First-principles data

NbF4 (I4/mmm) / r2SCAN+rVV10 / density 4.29 g/cm³ / energy above competing phases 21 meV/atom / cohesive energy 5.31 eV/atom; vs observed: density = 4.13 g/cm³ (tetragonal, X-ray density)